a-InGaZnO (In:Ga:Zn = 1:1:4), 19 non-hydroxyl O atoms (those within 4 Å of the defect) at an O vacancy holding two H (charge +2; as one H on metal and a hydroxyl; the missing O was bonded to 2 Ga and 1 Zn; nearest metals Ga at 1.8 Å, Zn at 1.9 Å, Ga at 2.0 Å, Ga at 3.2 Å and Ga at 3.4 Å) / r²SCAN (remark: not checked against measurements; a learned potential made the glass; without the cell's charged background, about 0.2 eV higher per unit of positive charge) / initial-state contribution to the mean oxygen 1s binding-energy shift from the same atoms in the absence of the defect 0.17 eV
reduced-density amorphous InGaZnO4 (ρ = 4.75 g cm⁻³), 10 O atoms (those within 4 Å of the defect) at an O vacancy (charge +2; the missing O was bonded to 1 In, 1 Ga and 1 Zn; nearest metals Zn at 1.9 Å, In at 2.2 Å, Ga at 2.5 Å, Ga at 3.2 Å and Ga at 3.3 Å) / r²SCAN (remark: not checked against measurements; a learned potential made the glass; without the cell's charged background, about 0.2 eV higher per unit of positive charge) / initial-state contribution to the mean oxygen 1s binding-energy shift from the same atoms in the absence of the defect 0.52 eV
amorphous HfO2/amorphous SiO2 stack sandwiched between TiN(001) electrodes with 1.7 additional oxygen atoms/nm², model's 5 O atoms bonded to two Hf in the amorphous HfO2 in a stack / PBEsol on r²SCAN geometries (remark: atoms' shifts narrowly missed their lab check; one small model of the interface; the shift's zero is unsure by a few tenths of an eV) / average initial-state O 1s binding energy minus the mean value in the amorphous HfO2 layer 3–5.5 Å from the metal -0.24 eV / lowest O 1s binding energy shift without final-state screening, with zero at the mean line in amorphous HfO2 at a distance of 3 to 5.5 Å from the metal -0.46 eV / upper end of the range of initial-state O 1s XPS shifts relative to the mean line 3 to 5.5 Å away from the metal in amorphous HfO2 0.38 eV
a-HfO2 on monolayer MoS2, model's 5 O atoms bonded to two Hf and one H in the amorphous HfO2 in a stack / PBEsol on HSE06+D3(BJ) geometries (remark: atoms' shifts narrowly missed their lab check; one small model of the interface) / average O 1s binding-energy shift in the initial-state approximation, referenced to the mean of the oxygen atoms inside the amorphous HfO2 0.61 eV / lowest initial-state contribution to the oxygen 1s chemical shift from the mean peak position inside the amorphous HfO2 0.39 eV / highest initial-state O 1s binding energy shift with respect to the average inside the a-HfO2 0.79 eV